Simulation summary

According to TASK on r2SCAN geometries, AlP (space group F-43m) doped with Cd to 1.5×10²¹ cm⁻³ (6.25% substitution of Al) (periodic dopants in the neutral charge state, lattice vectors of the r2SCAN-relaxed undoped host, spin-orbit effects omitted) (remark: not checked against measurements) has a spectral weight kept by the unfolded band (at the Fermi surface) of 58 %, a share of the band on Cd (at the Fermi surface) of 8.9 % and a share of the band on the replaced atom before doping (at the Fermi surface) of 1.0 %. According to r2SCAN-D4/SMD//B3LYP-D4, F⁻-mediated splitting of Si(OH)2F-OSiH3 (SiO2 model cluster) at its Si–O bond under aqueous conditions (without additional explicit water molecules, etchant 1 mol L⁻¹, associative route) (remark: this method missed its lab check; with so few waters the barrier may be far off) has a Gibbs energy barrier at 25 °C (largest rise from the reactants or any minimum reached first) of 64.2 kJ/mol and a log10 of the Eyring rate per bond in s⁻¹ (25 °C, 1 mol/L of etchant) of 1.5. At the optB88-vdW//rev-vdW-DF2 level, the reaction NiCp2* → Ni(cyclo[CCHCHCHCH])(Cp)* + H* on Al-terminated Ni2Al3(10-11) (remark: the same calculation in rev-vdW-DF2 missed its lab check) shows an activation barrier from the adsorbed reactant of 1.33 eV and an energy of the transition state relative to the gas-phase reactant of -0.63 eV. According to r²SCAN, an O atom (of a hydroxyl; neighbours In at 2.15 Å (which has 5 O), In at 2.17 Å (5 O), In at 2.52 Å (6 O); H at 0.989 Å; 0.99 Å from the defect) at an O vacancy holding two H (charge +2; as one H on metal and a hydroxyl; the missing O was bonded to 4 In; nearest metals In at 2.0 Å, In at 2.3 Å, In at 2.4 Å, In at 2.9 Å and In at 4.0 Å) in a-In2O3 (remark: such values missed their lab check; a learned potential made the glass; the sign means little, as η is near 1) has a quadrupole coupling C_Q of ¹⁷O of 4.62 MHz and a field-gradient asymmetry η of 0.79. According to LAK on r2SCAN geometries, an O atom (bonded to 1 Ga and 3 Zn; 3.98 Å from the defect) at an O vacancy holding one H (charge -1; as H on metal; the missing O was bonded to 1 Ga and 3 Zn; nearest metals Ga at 1.7 Å, Zn at 1.9 Å, Zn at 2.1 Å, Zn at 2.3 Å and Ga at 3.5 Å) in non-crystalline Ga-Zn oxide of metal composition Ga:Zn = 1:2 (remark: such values missed their lab check; a learned potential made the glass; metals trap two of the electrons, and in HSE06 such forms are almost never as stable as charge +1) has a quadrupole coupling C_Q of ¹⁷O of -2.59 MHz. At the HSE06 ΔSCF on r2SCAN+rVV10 geometries level, a Ta atom (bonded to 5 F, and to 3 O of the surface) of intact adsorbed TaF5 on bare (0001) surface of α-Al2O3 (areal coverage of 0.73 per square nanometer) (remark: not checked against measurements; less sure, as electrons probably drifted into a level that the hole pulls down; less sure for a transition metal in a compound) shows a core-level Ta 4f7/2 binding-energy shift (relative to Ta bonded to 5 F in gaseous TaF5) of -2.65 eV. According to r²SCAN, a defect pair of a La substitutional on Hf and a P substitutional on Si (La_Hf–P_Si) in hafnium(IV) silicate in I41/amd, no. 141 (q = 0) (remark: such values missed their lab check) has an initial-state Si 2p binding-energy shift from the perfect crystal (one atom 4.6 Å from the defect's centre) of -0.27 eV. At the r²SCAN level, an O atom (bonded to 1 In and 3 Zn; 2.59 Å from the defect) at interstitial H (charge -1; as H on metal; nearest metals Zn at 1.7 Å, In at 1.9 Å, In at 2.8 Å, Zn at 2.8 Å and Zn at 2.9 Å) in non-crystalline In-Zn oxide of metal composition In:Zn = 1:5 (remark: not checked against measurements; a learned potential made the glass; usually not the lowest form at this charge; without the cell's charged background, about 0.2 eV higher per unit of positive charge; with the core hole its sign may differ) shows an initial-state O 1s binding-energy shift (relative to its element's mean in the defect-free film) of -0.64 eV and an initial-state O 1s binding-energy shift (relative to the same atom without the defect) of 0.01 eV. At the HSE06 (relaxed in HSE06) + transition-state theory with r2SCAN prefactors level, interstitial Cl in a-InGaZnO4 at a reduced density of 5.24 g/cm³ (site-averaged value) (remark: a learned potential made the glass; not checked against measurements; a lower hop is often missed; one hop doesn't show how mobile it is; leaves out hops that are too fast for the theory, which lowers the mean) shows a log10 of the lowest-barrier hop's rate per second (charge -1, Cl moves to another place, at 100 °C) of 3.0, a log10 of the lowest-barrier hop's rate per second (charge -1, Cl moves to another place, at 250 °C) of 5.8 and a log10 of the lowest-barrier hop's rate per second (charge -1, Cl moves to another place, at 400 °C) of 7.3. At the r2SCAN (VASP) level, He interstitial at the (111) ISF in gold in Fm-3m, no. 225 shows a Bader charge of He (on the lowest site in the fault) of -0.1 e, a shortest He-Au distance (on the lowest site in the fault) of 2.162 Å, a Bader charge of He (far from the fault) of -0.1 e, a shortest He-Au distance (far from the fault) of 2.329 Å and a relaxation volume (far from the fault) of 15.2 Å³. According to r²SCAN, a Zn atom (with a share of the trapped electrons; neighbours O at 1.90, 2.07 and 2.13 Å; nearest metal In at 2.56 Å; 3.78 Å from the defect) at interstitial H (charge -1; as a hydroxyl; nearest metals Zn at 2.5 Å, Zn at 2.7 Å, In at 2.7 Å, In at 3.0 Å and In at 3.0 Å) in non-crystalline In-Zn oxide of metal composition In:Zn = 2:1 (remark: not checked against measurements; a learned potential made the glass; the structure isn't a minimum in HSE06; it may ionize in a larger cell; metals trap two of the electrons, and in HSE06 such forms are almost never as stable as charge +1; includes a lasting rearrangement of the glass; without the cell's charged background, about 0.2 eV higher per unit of positive charge; with the core hole its sign may differ) has an initial-state Zn 1s binding-energy shift (relative to its element's mean in the defect-free film) of 0.53 eV and an initial-state Zn 1s binding-energy shift (relative to the same atom without the defect) of 0.27 eV. At the level of a mean-field microkinetic model on RPBE//rev-vdW-DF2 (worse than guessing on published processes), thermal ALD of copper films on the Cu(111) substrate by sequential exposures to [Cu(acac)2] and Zn(C2H5)2 (doses: 10 Pa for 2 s then 100 Pa for 10 s, with 5 s purges, acac: acetylacetonate) (remark: this model missed its lab check; the precursor already loosens a ligand as it lands; the model has no sink for the precursor's carbon, so any that stays limits growth; no growth of Cu; that may be false, as this functional puts deposition too far uphill) shows a net Cu growth per cycle (100 °C) of 0.00 atoms/nm², a net Cu growth per cycle (200 °C) of 0.00 atoms/nm², a net Cu growth per cycle (300 °C) of 0.00 atoms/nm² and a net Cu growth per cycle (400 °C) of 0.00 atoms/nm².